DFT results

Task: estimate the DFT-HSE06 result for Na3BaSr2AsSb2 (Amm2).
Answer: average bond length from Sr to its 11 closest atoms 3.625 Å